Simulation summary

single gas-phase pair of neutral Be and Pd atoms, lowest electronic state found, relative to the separate atoms | scalar-relativistic Hartree-Fock (remark: not checked against measurements) | pair potential V(r) at r = 0.4 Å 742.8 eV | pair potential V(r) at r = 0.45 Å 535.1 eV | pair potential V(r) at r = 0.5 Å 395.8 eV | pair potential V(r) at r = 0.6 Å 229.8 eV | pair potential V(r) at r = 0.7 Å 138.8 eV | pair potential V(r) at r = 0.8 Å 84.54 eV